Compound & System & Functional & Remark & Result \\
\hline
fluorinated (-111) facet of m-HfO$_2$ (θ_F = 18.3 nm⁻²) & C atom (bonded to 3 H and N; one of 8 alike) of intact adsorbed Sn(NMe2)4, 0.76 nm⁻² coverage & PBEsol ΔSCF on r2SCAN+rVV10 geometries & not checked against measurements; the surface is metastable, as it has a lower form; a bond of the surface opens & C 1s XPS peak shift in binding energy, referenced to the C site bonded to 3 H and N in the gas-phase TDMASn precursor 1.51 eV \\
dehydrated a-SiO$_2$ (strained, exposed Si sites, 1.4 free OH nm⁻²) & C atom (bonded to 2 H, N and C; one of 4 alike) of intact adsorbed Hf(NEtMe)4, 0.69 nm⁻² coverage & PBEsol ΔSCF on r2SCAN+rVV10 geometries & not checked against measurements; one small patch, and a learned potential made the glass; the surface is metastable, as it has a lower form; at best metastable, as a reacted form is lower & ΔBE(C 1s) vs. gas-phase TEMAHf (reference C bonded to 2 H, N and C) 0.16 eV \\